DFT results

compound & symmetry & theory & incompressibility [GPa] & measured \\
\hline
Cu4K4SeS3 & Imm2 & PET-MAD-S 1.6 (machine-learned potential) & 42 & - \\
strontium disilicide & Pnma & PET-OMAD-S (machine-learned potential) & 37 & SrSi2 (SrSi2 type, P4332): bulk modulus = 50.3 GPa \\